First-principles data

We ran DFT-HSE06 on C replacing O paired with Zr replacing Hf in monoclinic HfO2 in P21/c (charge +3, spin 1/2, on the O site with 3 Hf at a mean 2.08 Å, about C1 symmetry, nucleus: O with 4 Hf at 2.12 to 2.28 Å, 2.52 Å from the atom with the most spin) and found that its isotropic ¹⁷O hyperfine coupling a is -13.5 MHz, its axial ¹⁷O hyperfine coupling b (A∥ = a + 2b) is -3.43 MHz, its quadrupole coupling eQVzz/h of ¹⁷O is -1.08 MHz, its field-gradient asymmetry η is 0.47, its net spin on the atom (in its Voronoi cell) is 0.025 electrons and its net s spin on the atom (in its PAW sphere) is 0.002 electrons.